Computed values

amorphous InGaZnO₄ generated with a cooling rate of 270 K/ps, O atom (bonded to 2 Ga and 1 Zn; 3.10 Å from the defect) at interstitial H (charge +1; as a hydroxyl; nearest metals Ga at 2.3 Å, Zn at 2.5 Å, Zn at 2.7 Å, In at 2.8 Å and In at 3.5 Å); r²SCAN (remark: not checked against measurements; a learned potential made the glass; includes a lasting rearrangement of the glass; without the cell's charged background, about 0.2 eV higher per unit of positive charge; with the core hole its sign may differ); initial-state contribution to the O 1s binding energy shift from the average over O atoms in the defect-free film 0.09 eV; initial-state O 1s core-level shift (CLS) from the same atom's binding energy in the pristine structure 0.00 eV